DFT results

1. Cd2AgZn [Pm]: DFT-PBEsol (remark: without LO-TO splitting) highest-frequency Γ mode without LO–TO splitting 178 cm-1
2. PbCdS2 [P3m1], on the lattice of PbCdSe2: DFT-HSE06 calculated Eg (direct) 1.914 eV
3. ordered NaCd0.5Zn0.5P [P-6m2, No. 187]: N12-SX calculated Eg (direct) 1.173 eV
4. ordered PbCdSe0.5S0.5Te [Pm, No. 6]: DFT-r2SCAN lowest optical phonon frequency at Γ (imaginary shown as negative) 33.18 cm-1
5. LaZnAl [Imma, No. 74]: PET-OMAD-S (machine-learned potential) volume per atom 20.6 Å3/atom
6. Ba2CaLaSb2 [P-4m2]: DFT-r2SCAN theoretical density 5.007 g/cc, mean nearest-neighbour (NN) spacing 3.477 Å, cell parameter a 4.968 Å, unit-cell parameter c 9.368 Å, La-site bond length averaged over the 8 nearest neighbours 3.452 Å
7. PtAuAl2 [Fm-3m]: TM volume per atom 15.0 Å3/atom
8. Y2Zn4AlGa3 [C222]: optB88-vdW (remark: doubtful: it includes the strain energy of another functional's geometry) E_form -0.43 eV per atom